DFT results

We ran HSE06-D3(BJ)//r2SCAN+rVV10 on the reaction O-WCl4* + H2 → O-WHCl3* + HCl (co-reactant's ligand exchange; following O-H* + WCl5 → O-WCl4* + HCl; the grafted W is bonded to one O and one OH of the surface) on α-cristobalite SiO2(101) surface with a single-silanol density of 4.9 nm⁻² (1.63 nm² cell) (remark: r2SCAN+rVV10 missed its lab check on barriers) and found that its surface reaction barrier from the adsorbed reactant, E_act is 0.95 eV, its transition-state energy relative to the separated reactants is 0.83 eV, its reverse barrier height with respect to the products in their adsorbed state is 0.29 eV and its ΔE‡_overall, largest rise from any state to a subsequent one, desorption step included is 0.95 eV.